Computed values

ZrSnS4 (P2/m), sheet, 2 layers by HSEsol => computed minimum direct energy gap 1.705 eV
4Hb-tantalum diselenide (No. 194) by rev-vdW-DF2 => ΔH$_{f}$ -0.81 eV/atom
NaCl-type lanthanum monotelluride, (110) surface, film 9.0 angstroms in thickness by r2SCAN meta-GGA (remark: doubtful) => mean density of states in a window of roughly ±0.2 eV centred on E$_{F}$ 0.759 states/eV per atom
trigonal ordered W$_{0.5}$Mo$_{0.5}$SSe (No. 156), arsenic at the sulfur position (next to 3 W), substitution level 1/8 by PBE+D3(BJ) => a 3.232 Å, lattice parameter c 12.26 Å, average distance from the dopant site to its 3 nearest neighbors 2.527 Å, relative variation of the volume per atom -0.102 %
trigonal AlN$_{3}$ScY (No. 156), (11-20) surface, film 9.5 angstroms in thickness by DFT (PBE) => computed bandgap 0.94 eV
elpasolite Cs2KScCl6 (Fm-3m), (110) surface, 15.7 Å film by DFT (PBE) => computed minimum direct energy gap 3.808 eV
triclinic hafnium tetrachloride (No. 2), neutral chlorine vacancy (2-fold site), 30-atom simulation cell, Cl-rich chemical potentials by DFT-LDA (remark: doubtful: it includes the strain energy of another functional's geometry) => formation energy 4.80 eV
orthorhombic ordered Zr$_{0.5}$Ti$_{0.5}$O$_{2}$ (No. 51), niobium at the titanium position, 25% Nb substitution by DFT (PBE) (remark: doubtful) => M$_{tot}$ per cell 0.250 Bohr magnetons, largest on-site spin moment 0.092 Bohr magnetons
YScInN3 (C2/m), (100) surface, 9.8 Å film by PET-OMat-S (machine-learned potential) => surface energy σ 2.06 J/m^2
tetragonal Pt$_{2}$Si$_{2}$Y (No. 129), neutral antisite silicon on the platinum sublattice (4-fold site), vs. pure elements, 30 atoms/cell by DFT (PBEsol) => formation energy 1.28 eV
tetragonal BrO$_{2}$PbSb (No. 107), (100) surface, film 5.9 angstroms in thickness by HSE06@PBE => ionization potential 5.90 eV
tetragonal CrCuInRu (No. 99), (110) surface, film 6.8 angstroms in thickness by DFT (PBEsol) (remark: not the ground state; doubtful) => ⟨d$_{NN}$⟩ 2.531 Å, film thickness (nucleus to nucleus) 5.020 Å, shortest interatomic contact 2.382 Å
tetragonal titanium diantimonide (No. 140), neutral interstitial hydrogen atom, supercell size: 24 atoms by r2SCAN meta-GGA => maximum host-atom displacement Δr$_{max}$ 0.170 Å
tetragonal CoNiSi$_{4}$ (No. 123), (101) surface, film 9.3 angstroms in thickness by DFT (PBE) => surface energy σ 1.25 J/m^2
Co2ZrSi2 (I4/mmm), (100) surface, 7.4 Å film by DFT (PBE) (remark: doubtful: it includes the strain energy of another functional's geometry) => surface energy σ 2.58 J/m^2
carbon, substitutional oxygen in a sheet, substitution level 1/32 by DFT-LDA => EA 3.79 eV
TlIn (R-3m) by DFT (PBE) => V/N 29.3 Å^3/atom
tetragonal Al$_{2}$NiTa (No. 119) by DFT (PBE) => ΔH$_{f}$ -0.22 eV/atom
rock salt indium phosphide (No. 225), carbon at the phosphorus position, substitution level 1/16 by DFT (PBEsol) => a 5.440 Å, average distance from the dopant site to its 6 nearest neighbors 2.510 Å, relative variation of the volume per atom -0.872 %
trigonal ordered Mg$_{0.5}$Cd$_{0.5}$S$_{0.5}$Se$_{0.5}$ (No. 156), neutral antisite sulfur on the selenium sublattice, supercell size: 36 atoms by r2SCAN meta-GGA => mean outward relaxation of the nearest neighbours around the defect -0.086 Å, maximum host-atom displacement Δr$_{max}$ 0.117 Å
ScInO3 (R3c) by DFT (PBE) => single-crystal elastic constant C33 221.1 GPa, single-crystal elastic constant C44 67.48 GPa, Hill-averaged Poisson ratio 0.315, speed of sound (longitudinal, polycrystalline) 6.797 km s⁻¹, transverse acoustic velocity v$_{T}$ in polycrystalline form 3.531 km s⁻¹, Debye characteristic temperature from elastic data 505.2 K
CrGeTe$_{3}$, gallium at the chromium position in a sheet, substitution level 1/6 by DFT (PBEsol) => ionization potential 5.00 eV
tetragonal WMoCuAl5 (P4/mmm), neutral W-on-Al antisite (W_{Al}) (next to 8 Al and 4 W), vs. pure elements, 32 atoms/cell by DFT-LDA (remark: doubtful: it includes the strain energy of another functional's geometry) => formation energy 1.51 eV
orthorhombic HfNb$_{3}$O$_{8}$ (No. 71) by SevenNet-0 (machine-learned potential) => ΔH$_{f}$ -2.71 eV/atom